DFT results

Compound  Space group  Method  Result
Nb2Sn2O7 pyrochlore  -  DFT (r2SCAN)  electron DOS mass mde 1.6 m_0; 300 K effective density of conduction-band states NC 5e+19 per cm³; energy of the next conduction band above the lowest one 0.00 eV; mh* 4.6 m_0; valence-band density-of-states effective mass 11 m_0; hole effective density of states (Nv) at room temperature 9.4e+20 per cm³
Ti3MgS6  #164  hybrid DFT (HSE06)  calculated minimum direct band gap 1.00 eV
Sn2ZnCdAs4  #82  r²SCAN+rVV10  shear modulus G 29.9 GPa; Young's modulus E 77.2 GPa; Poisson ratio 0.29; ρ 5.61 g/cc; B 61.0 GPa; elastic anisotropy (universal index) 0.68
BiNbTi2  #123  DFT (r2SCAN)  reflectance (λ = 450 nm) 52 %; reflectance (λ = 550 nm) 55 %; reflectance (λ = 633 nm) 53 %; reflectance (λ = 650 nm) 54 %
Cr3CuO8  #12  r²SCAN+U  elastic stiffness C44 25.3 GPa; elastic stiffness C55 54.0 GPa; elastic stiffness C66 41.2 GPa; elastic stiffness C15 13.6 GPa; elastic stiffness C25 17.8 GPa; elastic stiffness C35 28.1 GPa
YRuPtGe2  I-4m2  DFT (r2SCAN)  reflectance (λ = 450 nm) 40 %; reflectance (λ = 550 nm) 43 %; reflectance (λ = 633 nm) 54 %; reflectance (λ = 650 nm) 54 %
Ti4InPN2  P-6m2  DFT (r2SCAN)  zz component of the In electric-field-gradient tensor in its principal axis system -22.9 ×10²¹ V/m²; asymmetry parameter of the electric field gradient at In 0.00; unsigned quadrupole coupling constant (QCC) of In 428 MHz; highest In NQR frequency 71.3 MHz; zz component of the P electric-field-gradient tensor in its principal axis system -2.56 ×10²¹ V/m²; asymmetry parameter of the electric field gradient at P 0.00
SrMnAsO6  P312  r²SCAN+U  interband imaginary permittivity ε″ at 3 eV 0.98; interband imaginary permittivity ε″ at 5 eV 2.5
ZnYRbCl6  #163  r²SCAN+rVV10  normalized first moment of the occupied Cl 3p projected density of states about the VBM -1.10 eV
Y2Ga3Al3  R-3m  DFT (r2SCAN)  ratio of absorption cross-section to particle volume for a small sphere suspended in water at wavelengths of 400 to 700 nm 11 μm²/μm³; ratio of absorption cross-section to particle volume for a small sphere suspended in water at wavelengths of 700 to 1350 nm 3.3 μm²/μm³
ordered Sr0.5Ca0.5Si  #38  DFT (r2SCAN)  wavelength at the reflectance minimum 740 nm; dip reflectivity R_dip 28 %
NaLi6TaO6  R-3m  r²SCAN shifted to the HSE06 gap  refractive index perpendicular to the c axis at 589 nm 1.82; index of refraction along c at a wavelength of 589 nm 1.78
NiCeRbS3  #63  r²SCAN+rVV10  unsigned quadrupole coupling constant (QCC) of Ni 56.2 MHz; highest Ni NQR frequency 31.2 MHz
Tl3AtBr2  Immm  r²SCAN+rVV10  zz component of the At electric-field-gradient tensor in its principal axis system -6.21 ×10²¹ V/m²; asymmetry parameter of the electric field gradient at At 0.82; zz component of the Br electric-field-gradient tensor in its principal axis system 1.10 ×10²¹ V/m²; asymmetry parameter of the electric field gradient at Br 0.55; unsigned quadrupole coupling constant (QCC) of Br 8.22 MHz; highest Br NQR frequency 4.32 MHz
NbNaS2  #194  DFT (r2SCAN)  zz component of the Na electric-field-gradient tensor in its principal axis system -0.96 ×10²¹ V/m²; asymmetry parameter of the electric field gradient at Na 0.00; unsigned quadrupole coupling constant (QCC) of Na 2.40 MHz; highest Na NQR frequency 1.20 MHz; zz component of the Nb electric-field-gradient tensor in its principal axis system -3.68 ×10²¹ V/m²; asymmetry parameter of the electric field gradient at Nb 0.00
NpCaNa2Br8  #10  r²SCAN+rVV10  Np-projected spin moment magnitude from a calculation with spin-orbit coupling 2.82 μ_B; net spin moment with SOC 2.88 μB per formula unit
AmGaTeO6  #163  DFT (r2SCAN)  number of electrons in occupied 2p states per O atom 4.9; normalized first moment of the occupied O 2p projected density of states about the VBM -4.13 eV
AlZrB4  #191  DFT (r2SCAN)  mean atomic volume 9.4 Å^3/atom
ZnCuLa  #51  DFT (r2SCAN)  mean La Bader volume 23.2 Å3; mean Cu Bader volume 20.0 Å3; mean Zn Bader volume 21.6 Å3
SrPd4Ga2Al  R-3m  DFT (r2SCAN)  mean atomic volume 18.1 Å^3/atom
SnBeAg2Te4  #121  r²SCAN+rVV10  elastic stiffness C11 59.6 GPa; elastic stiffness C12 42.8 GPa; elastic stiffness C13 40.7 GPa; elastic stiffness C33 67.9 GPa; elastic stiffness C44 20.9 GPa; elastic stiffness C66 24.5 GPa
AlCsSbH  #160  r²SCAN+rVV10  shear modulus G 18.2 GPa; Young's modulus E 45.3 GPa; Poisson ratio 0.24; ρ 4.06 g/cc; B 28.9 GPa; elastic anisotropy (universal index) 0.22
Sc3YS4  #65  DFT (r2SCAN)  L* 85; CIELAB a* -3; b* value 44; CIE 1976 a,b chroma 44
EuCo2Si2  I4/mmm  DFT (r2SCAN)  mean atomic volume 15.3 Å^3/atom
C27H26O5S  P1  DFT (r2SCAN)  r2SCAN band gap without spin-orbit coupling 3.80 eV
V2CaO5  #59  r²SCAN+U  largest local spin moment inside an integration sphere 0.71 μ_B; splitting between spin-up and spin-down bands averaged over the top 1 eV of filled states 0.003 eV; mean spin splitting ⟨ΔEs⟩ of the empty bands (lowest 1 eV) 0.004 eV; energy change from the most favourable altermagnetic order to the most favourable competing order 0.1 meV per magnetic atom
Pu2BiBa3O9  #8  r²SCAN+U  mean atomic volume 17.1 Å^3/atom
RbVO(PO4)  P212121  r²SCAN+SOC  spin contribution to the magnetization 0.09 T
Sn5InCo3  #12  DFT (r2SCAN)  saturation magnetisation μ_0M_s 0.12 T; P(EF) 81 %
SrZnP2  Pnma  DFT (r2SCAN)  unsigned quadrupole coupling constant (QCC) of Zn 4.58 MHz; highest Zn NQR frequency 1.37 MHz
FeMg2SrH8  #164  DFT (r2SCAN)  effective mass of holes in the a–b plane 14 m_0; hole effective mass along [001] 4.1 m_0
ScNi2P2  P4/nmm  DFT (r2SCAN)  ratio of absorption cross-section to particle volume for a small sphere suspended in water at wavelengths of 400 to 700 nm 15 μm²/μm³; ratio of absorption cross-section to particle volume for a small sphere suspended in water at wavelengths of 700 to 1350 nm 5.5 μm²/μm³